r²SCAN on HSE06 geometries run on tetragonal germania, germanium-site silicon neighboring a missing germanium atom, charge -3, spin 1/2, about C1 symmetry, nucleus: Ge with 6 O at 1.88 to 1.93 Å, 3.16 Å from the atom with the most spin finished: germanium-73 quadrupole coupling constant (QCC) = 16.0 MHz, spin density integrated over the atom's Voronoi cell = -0.001 electrons